Calculated properties

monoclinic HfO2, niobium–calcium complex (Nb_Hf–Ca_Hf), charge -2, spin 1/2, about C1 symmetry, nucleus: Hf with 7 O at 2.05 to 2.24 Å, 3.41 Å from the atom with the most spin by DD-PBE0 on HSE06 geometries (remark: hardly checked against measurements for such a metal; the isotropic part lacks core polarization) → isotropic hyperfine coupling constant of ¹⁷⁷Hf 15.3 MHz, axial part (A∥ − A_iso)/2 of the ¹⁷⁷Hf hyperfine tensor 0.32 MHz
α-cristobalite SiO2(101) with 4.9 single silanols per nm², band of the symmetric C-H stretch of CH3 bonded to O (3 modes per cell) at the reacting site after the step Hf-O-H* + Ti(OMe)4 → Hf-O-Ti(OMe)3* + MeOH (earlier: HfCl4 binds at O-H and loses Cl as HCl, then H2O replaces the grafted group's Cl with OH, releasing HCl (three times)), 1.6 nm² cell by rev-vdW-DF2 (remark: such values missed their lab check in r2SCAN+rVV10; the product may have lower forms) → harmonic band position averaged over modes with intensities as weights 2913 cm-1